First-principles data

Pt2AsO6 in P42/mnm by DFT-r2SCAN => wavelength of the reflectance dip 510 nm, minimum reflectance of the dip 15 %
Pt3SrGe2 in P6/mmm by DFT-r2SCAN => ⟨V_Bader⟩(Sr) 17.9 Å3, ⟨V_Bader⟩(Pt) 21.9 Å3, ⟨V_Bader⟩(Ge) 14.2 Å3
Ga5Rh6Zr in Cmmm by DFT-r2SCAN => modulus of rigidity 73.7 GPa, Young's modulus 198 GPa, Poisson's ratio (μ) 0.34, ρ 10.3 g/cm^3, modulus of hydrostatic compression 205 GPa, universal anisotropy 0.67
C4H12CoO9 in Cc by r2SCAN+U+rVV10 => μ_0M_s 0.16 T